DFT results

DFT (r2SCAN) gives VAg₂CsO₄ (I4̄2m) a ΔE(VB1–VB2) of 0.41 eV.